Calculated properties

crystal; symmetry; theory; result; expt.
Ge1 Te1; #166; hybrid DFT (HSE06); calculated bandgap 0.00 eV; Ge1 Te1 (amorphous): optical gap = 0.7 eV (298 K, Tauc extrapolation, optical absorption)
Au1 I3 K4; #65; r²SCAN+rVV10; "average Bader volume of K 22.7 Å³; average Bader volume of Au 55.3 Å³; average Bader volume of I 61.4 Å³"; -
Br6 La1 Mg1 Rb1; #163; r²SCAN+rVV10; V/N 36.8 Å³/atom; -
Ir1 Ru2 Ti3; #123; DFT (r2SCAN); calculated SOC-corrected band gap 0.00 eV; -